crystal, symmetry, case, functional, remark, result
O vacancy in the vicinity of the a-SiO2/a-HfO2 interface, -, "0.3 Å into the amorphous SiO2 from interface 2, total charge +1, reaction: H in the O vacancy → the vacancy + H on a nearby anion", hybrid DFT (HSE06), one path at one site in one model; not checked against measurements, activation energy of the forward reaction 2.33 eV; energy of the transition state relative to the final state 0.07 eV; ΔE = E_final − E_initial 2.26 eV
gas-phase dissociative ionization e⁻ + AlCl2(OtBu) → AlCl(OtBu)⁺ (rearranged) + Cl + 2 e⁻, -, -, CCSD(T)//ωB97X-D3(BJ), not checked against measurements, thermochemical threshold at 0 K 12.04 eV
rutile GeO2, -, "arsenic dopant on a germanium site, charge 0, spin 1/2, about D2h symmetry, nucleus: As with 6 O at 1.93 to 1.96 Å, part of the defect and with the most spin", PBEsol on HSE06 geometries, this charge is never the stable one, spin-up minus spin-down electron count in the atom's Voronoi cell 0.230 electrons
β-Ga2O3, "C2/m, no. 12", "carbon–magnesium defect pair (C_O–Mg_Ga), charge 0, spin 1/2, on the O site with 3 Ga at a mean 1.91 Å and the Ga site with 6 O at a mean 2.00 Å, about C1 symmetry, nucleus: Mg with 5 O at 1.98 to 2.10 Å, part of the defect, 2.74 Å from the atom with the most spin", r2SCAN on HSE06 geometries, the isotropic part lacks core polarization, ²⁵Mg isotropic hyperfine coupling constant -3.15 MHz; axial component b of the ²⁵Mg hyperfine tensor (A_∥ = A_iso + 2b) -0.69 MHz
amorphous GaZnO_x (Ga/Zn = 5/1), -, "O atom (neighbours Ga at 1.84 Å (which has 4 O), Ga at 1.93 Å (5 O), Zn at 1.97 Å (4 O)), defect-free, quenched sample 4, 1 eV broadening, energy scale calibrated to ZnO's measured peak", LAK with a full core hole on r2SCAN geometries, not checked against measurements; a learned potential made the glass, cross section at the 1st of 5 maxima in the O K-edge NEXAFS spectrum 1.12 Mb; absolute height of the 2nd of 5 peaks in the oxygen K-edge absorption spectrum 1.09 Mb; O K-edge absorption cross section at the 3rd of 5 peaks 0.89 Mb; O K-edge absorption cross section at the 4th of 5 peaks 0.52 Mb; O K-edge absorption cross section at the 5th of 5 peaks 0.39 Mb
amorphous InZnO_x (In/Zn = 1/5), -, "O atom (neighbours Zn at 1.91 Å (which has 4 O), Zn at 1.94 Å (4 O), Zn at 2.00 Å (4 O), Zn at 2.01 Å (3 O); 2.55 Å from the defect) at interstitial H (charge -1; as H on metal; nearest metals Zn at 1.7 Å, Zn at 1.8 Å, Zn at 2.2 Å, Zn at 2.7 Å and Zn at 2.7 Å)", HSE06 on r2SCAN geometries, such values missed their lab check; a learned potential made the glass; usually not the lowest form at this charge, oxygen-17 quadrupolar coupling C_Q -2.70 MHz; quadrupole asymmetry parameter η 0.23
acetic acid adsorbed on amorphous Si3N4 with 4.3 F and 4.3 NH per nm², -, "coverage 0.86 per nm², reacted: split into C2H3O2 (on Si) and H (on N), 1 O-H bond opened", rev-vdW-DF2//r2SCAN+rVV10, "not checked against measurements; one small patch, and a learned potential made the glass; the surface is metastable, as it has a lower form; other products may be lower", adsorption energy of the reacted state relative to the gas-phase molecule (negative if exothermic) -0.93 eV
gaseous Sn(NH2)Cl3, -, -, ωB97X-D3(BJ), -, net dipole moment 2.57 D
"CH3CH(CH2)CH3* → CH3C(CH2)CH3* + H* step on the (001) face of Al/Cu-terminated η2-CuAl, indexed with b < c < a", -, -, rev-vdW-DF2, not checked against measurements, reaction energy for separately adsorbed reactants and products 0.27 eV
aqueous cleavage of the Si-N bond of Si(OSiH3)2(NH2)-NHSiH3 (a cluster model of silicon oxynitride) by HO2⁻ (keeping its O-O bond), -, "3 further explicit waters, etchant at 1 mol/L, associative path", r2SCAN-D4/SMD//B3LYP-D4, this method missed its lab check, "free energy of the pre-reaction complex with respect to the isolated reactants at 25 °C 13.0 kJ/mol; free energy of intermediate 1 (adduct) at 25 °C with respect to the separated reactants 0.3 kJ/mol; ΔG(separated reactants → TS2) at 25 °C (H transfer) 14.7 kJ/mol; ΔG(separated reactants → adduct Int2) at 25 °C 19.1 kJ/mol; ΔG(TS3, Si–N cleavage) vs. separated reactants at 25 °C 33.3 kJ/mol; relative Gibbs energy of the post-reaction complex (25 °C, separated reactants as zero) -26.3 kJ/mol"
Pca2_1 Hf0.5Zr0.5O2 (001) slab in vacuum (6 cation layers), -, "polar axis c, Hf and Zr in alternate planes, 1×2 cell, with 2 × (OH⁻ added on the positive face and H⁺ added on the negative face), doped with 1 N for O and 1 F for O per 53 Å² cell, dopants in the outermost cation layer at the polarization's negative face", r2SCAN+rVV10, this method missed its lab check, seg. energy w.r.t. film centre (negative = favourable) -1.677 eV per N
the product complex of the gas-phase ligand exchange NbH2F3 + SiH4 → NbH3F2 + SiH3F, -, singlet, ωB97X-D3(BJ), -, separation of the silicon and fluorine atoms between which the reaction forms a bond 1.64 Å; MBO(Si–F) for the bond formed during the reaction 0.89
polar orthorhombic HfO2, "Pca21, no. 29", "strontium–strontium defect pair (Sr_Hf–Sr_Hf), charge 0, spin 1, about C1 symmetry, nucleus: O with 1 O at 2.07 Å, 2 Hf at 2.10 to 2.11 Å and 1 Sr at 2.32 Å, with the most spin", hybrid DFT (HSE06), the electron may be partly the host's own, p contribution to the site's PAW-sphere spin magnetisation 0.526 electrons
gaseous ZrF4(NCMe), -, name: (acetonitrile)tetrafluorozirconium, CCSD(T)//ωB97X-D3(BJ), not checked against measurements; the ion may have a lower form, adiabatic electron affinity EA_ad (anion undergoes rearrangement) 0.64 eV
amorphous InGaO_x (In/Ga = 1/2), -, "O atom (bonded to 3 In and 1 Ga; 3.98 Å from the defect) at interstitial H (charge -1; as H on metal; nearest metals Ga at 1.8 Å, In at 2.0 Å, In at 2.7 Å, Ga at 3.2 Å and In at 3.4 Å)", DFT (r2SCAN), "not checked against measurements; a learned potential made the glass; usually not the lowest form at this charge; without the cell's charged background, about 0.2 eV higher per unit of positive charge; with the core hole its sign may differ", initial-state oxygen 1s core-electron binding energy minus its mean value in the film without defects -0.30 eV; defect-induced initial-state shift in the O 1s binding energy of the same atom -0.12 eV
the gas-phase protolysis BCl3 + HBr → BBrCl2 + HCl, -, -, transition-state theory with Eckart tunneling on ωB97M-V//ωB97X-D3(BJ), this method missed its lab check on rates, high-pressure-limit log₁₀(reaction efficiency per collision) at 100 °C -17.2; high-pressure-limit log₁₀(reaction efficiency per collision) at 200 °C -14.3; high-pressure-limit log₁₀(reaction efficiency per collision) at 300 °C -12.4; high-pressure-limit log₁₀(reaction efficiency per collision) at 400 °C -11.0